Calculated properties

- CoCu8 in I4/mmm, on the lattice of CoNi8: EAM (force field) lowest ω$_{opt}$(Γ) (< 0 if imaginary) 171.4 1/cm
- GaNaSTe in Cc, #9: hybrid DFT (HSE06) B$_0$ 29 GPa
- Na$_2$RbCsS$_2$ in P4mm, #99: hybrid DFT (HSE06) mass density 3.103 g/cm³, mean nearest-neighbour distance 3.058 Å, unit-cell edge length a 4.759 Å, unit-cell parameter c 7.760 Å, average Na-site bond length (4 nearest neighbors) 2.833 Å
- AuSr$_2$As in R-3m, #166: DFT (r2SCAN) ΔH$_f$ -1.1 eV/atom
- GaBNP in P3m1, #156: vdW-DF-cx volume 12 Å^3/atom
- Al$_5$GaAg in P4/mmm, #123: hybrid DFT (HSE06) (remark: doubtful) D(E) averaged from about 0.2 eV below to about 0.2 eV above E$_F$ 0.349 states/eV per atom
- Ga$_2$Al$_2$Sb$_3$P in Cmm2, #35: DFT (r2SCAN) average bond length from Al to its 4 closest atoms 2.594 Å
- Fe$_2$LiIO$_6$ in R3, #146: r2SCAN+rVV10 m$_h$* (harmonic average over directions) 1.374 mₑ, largest single-site spin moment (m$_{max}$) 3.900 μB
- PdCs$_2$F$_6$ in P-3m1, #164: hybrid DFT (HSE06) calculated E$_g$^dir 4.722 eV
- α-VSr$_2$O$_4$, +2% equibiaxial strain in (001): optB88-vdW D(E) averaged from about 0.2 eV below to about 0.2 eV above E$_F$ 0.405 states/eV per atom, electron spin polarization in an energy window around E$_F$ 84.82 %, largest single-site spin moment (m$_{max}$) 0.722 μB
- Zn$_4$CdS$_2$Te$_3$ in R3m, #160: rMS-RPBEl calculated band-gap energy 0.7 eV
- H6O2ICl in R3m, -3% biaxial strain in the (0001) plane: r2SCAN+D3(BJ) ΔE vs. the undeformed cell 2.298 meV/atom, average in-plane stress (tensile positive) -0.855 GPa
- 6H-ZnS in P63mc, at 1.5 GPa: DFT-PBEsol static dielectric constant 9; vs observed: ZnS (sphalerite, F-43m) at ambient pressure: static permittivity 8.3 (at 10^12 Hz)
- ZnCuNiLu in R3m, #160: PET-OMat-S (machine-learned potential) volume 16 Å^3/atom
- HfSr$_2$Se$_4$ in I4/mmm, #139, constrained to the Ba$_2$HfSe$_4$ lattice: DFT (r2SCAN) mean nearest-neighbour distance 2.782 Å, average Sr-site bond length (9 nearest neighbors) 3.530 Å
- Mo$_4$Se$_5$STe$_2$ in P1, #1: r2SCAN+D3(BJ) electron effective mass m* 0.64 mₑ
- Ga$_2$In$_3$P$_4$Sb in Cm, #8, under +0.75% shear between [100] and [010]: r2SCANh calculated band-gap energy 1.3 eV
- RuSrTeO$_6$ in P312, #149: BEEF-vdW B$_0$ 91 GPa
- Al$_3$Ga$_3$B$_2$P$_8$ in R3m, #160: PET-MAD-S 1.6 (machine-learned potential) B$_0$ 94 GPa
- Ag$_2$Mg$_2$Ba in I4/mmm, #139: hybrid DFT (HSE06) (remark: without LO-TO splitting) highest Γ-point phonon frequency 205 1/cm
- CuAgSrSi$_2$ in I-4m2, #119: SevenNet-l3i5 (machine-learned potential) Voigt–Reuss–Hill shear modulus 30.84 GPa, modulus of elasticity (Hill average) 81.34 GPa, second-order elastic constant C$_{11}$ 110.9 GPa, second-order elastic constant C$_{12}$ 43.81 GPa, second-order elastic constant C$_{13}$ 62.34 GPa, second-order elastic constant C$_{33}$ 119.5 GPa
- K$_4$CsH$_5$ in C2/m, #12, -1% equibiaxial strain in (001): MACE-MPA-0 (machine-learned potential) volume 24 Å^3/atom
- Al$_3$BP$_4$ in P-4m2, #115: vdW-DF calculated band-gap energy 1.2 eV
- AgInC4N4 in P-43m: DFT-PBEsol volume 25 Å^3/atom
- Hf3SSe2Te3 in P3m1: rVV10 volume 28 Å^3/atom
- MoZnN$_2$ in P6$_3$/mmc, #194: LDA (VWN) (remark: doubtful: the gap is so narrow that the bands may be inverted) m$_h$* (harmonic average over directions) 0.815 mₑ
- La2Al2Se in R-3m: DFT (r2SCAN) intrinsic resistivity at 300 K 63 μΩ cm
- In$_3$CuCo in P3m1, #156: DFT-PBEsol volume 18 Å^3/atom
- La$_2$Rb$_2$SSe$_3$ in P3m1, #156: DFT (r2SCAN) lowest ω$_{opt}$(Γ) (< 0 if imaginary) 32.59 1/cm, ⟨ε$_∞$⟩ 4.627, mean long-wavelength refractive index 2.151, signed birefringence (n$_ε$ − n$_ω$) -0.252
- NbAs in I41md, +2.4% biaxial strain in the (100) plane: DFT (r2SCAN) lowest ω$_{opt}$(Γ) (< 0 if imaginary) 140.6 1/cm
- Na2TiCrTe4 in P2/m: r2SCAN+rVV10 net spin moment 0.5 Bohr magnetons per atom
- ZnCa$_3$O$_4$ in Pm, #6: hybrid DFT (HSE06) calculated E$_g$^dir 3.694 eV